Simulation summary

| compound | symmetry | theory | density ρ [g cm⁻³] | energy relative to competing phases [meV per atom] | E_coh per atom [eV/atom] | N(EF) [per eV per atom] |
|---|---|---|---|---|---|---|
| ordered TiGe0.5Si1.5 | C222_1, No. 20 | r2SCAN | 4.84 | 65 | 5.01 | 0.36 |